According to MACE-MPA-0 (machine-learned potential), Ba2ZrGeO6 (No. 38) (at the lattice parameters of Pb2ZrGeO6) has a shear modulus (Hill average) of 47.06 GPa, a Young's modulus (Hill average) of 120.3 GPa, a Poisson's ratio (Hill average) of 0.278, a longitudinal speed of sound in a polycrystal of 5.008 km/s, a transverse speed of sound in a polycrystal of 2.779 km/s and an elastic Debye temperature of 377.4 K.